DFT results

TiF4 adsorbed on Al-terminated Al3Ti(110) precovered with 17.9 Ti per nm², 1.4 nm² cell; rev-vdW-DF2 (remark: the surface itself rearranges; the program warned about an electronic state; the layer rearranges into a lower form than its reference; it may split as it lands); minimum Ti(ads)-Ti(surf) bond distance 2.75 angstrom; shortest adsorbate-to-substrate F–Ti bond distance 2.05 angstrom; longest Ti–F bond in the adsorbed species 2.15 angstrom